DFT results

Compound & Case & Theory & Remark & Stacking energy ΔE referenced to AbbA BcA [meV per unit cell] & Interlayer separation measured between the facing planes of atoms [Å] \\
\hline
bilayer of ZrSSe (Se-Zr-S from the bottom) on GaSe midway between AbbA BcA and AbbA CaB stacking & stacking written from the bottom layer up, anion sites capitalized, lattice mismatch fully accommodated by strain & optB86b-vdW & not checked against measurements; sensitive to the choice of valence shells & 20.78 & 3.235 \\